Calculated properties

formula & symmetry & functional & result & measured \\
\hline
Sn$_2$ZrTiO$_6$ & Fm$\bar{3}$m & SevenNet-0 (machine-learned potential) & lowest q = 0 optical phonon frequency ν$_{opt}$ (minus sign if imaginary) -200.7 1/cm & - \\
ZrSiO$_4$ & F$\bar{4}$3m & PBEsol & lowest q = 0 optical phonon frequency ν$_{opt}$ (minus sign if imaginary) 48.66 1/cm; average electronic part of the relative permittivity 2.317; long-wavelength refractive index n$_∞$ averaged over polarisation directions 1.522; signed birefringence (n$_ε$ − n$_ω$) 0.000 & ZrSiO4 (phase not stated): electronic permittivity 3.8 (from refractive index squared); ZrSiO4 (zircon, I41/amd): refractive index 1.952 (at 589 nm, mean refractive index), size of the birefringence 0.059 (at 589 nm) \\